Calculated properties

formula & space group & functional & remark & formation energy [eV/atom] \\
\hline
Ge$_{2}$BiAsTe$_{5}$ & P3m1, no. 156 & rev-vdW-DF2 & - & -0.1 \\
InAlS$_{3}$ & P6$_{3}$/mmc, no. 194 & SevenNet-0 (machine-learned potential) & - & -0.7 \\
ordered Zr$_{0.125}$Hf$_{0.875}$Si & Cmmm, no. 65 & PET-OMat-S (machine-learned potential) & - & -0.5 \\
MoSiC$_{2}$ & P6$_{3}$mc, no. 186 & PBEsol & - & 0.3 \\
TaNb$_{3}$CO$_{3}$ & R3m, no. 160 & MACE-MPA-0 (machine-learned potential) & - & -1.4 \\
Ag$_{12}$Sn$_{3}$Sb & Pmm2, no. 25 & r²SCAN & - & 0.0 \\
GaB$_{2}$N$_{2}$P & Amm2, no. 38 & r2SCAN+rVV10 & - & -0.3 \\
BaCu & P6$_{3}$/mmc, no. 194 & r2SCAN+D4 & doubtful: it includes the strain energy of another functional's geometry & 0.0 \\
Au$_{3}$PdSb & P2/m, no. 10 & PET-OMat-S (machine-learned potential) & - & -0.1 \\
RuPt2 & Immm & r²SCAN & doubtful: it includes the strain energy of another functional's geometry & 0.0 \\
Ta$_{2}$Nb$_{2}$WGe$_{5}$ & R$\bar{3}$m, no. 166 & PBE & - & 0.2 \\
ZnHfO3 & R3c & PBEsol & doubtful: it includes the strain energy of another functional's geometry & -2.8 \\
ordered GeS$_{0.25}$Se$_{0.75}$ & Pm, no. 6 & PBE & doubtful: it includes the strain energy of another functional's geometry & -0.2 \\
ordered Si$_{1.5}$Ge$_{0.5}$C & P3m1, no. 156 & LDA & doubtful: it includes the strain energy of another functional's geometry & 0.1 \\
Pb2ZrTiO6 & Pmm2 & rSCAN & doubtful: it includes the strain energy of another functional's geometry & -2.7 \\
PbTaNb$_{2}$O$_{6}$ & Amm2, no. 38 & SCAN & doubtful: it includes the strain energy of another functional's geometry & -2.1 \\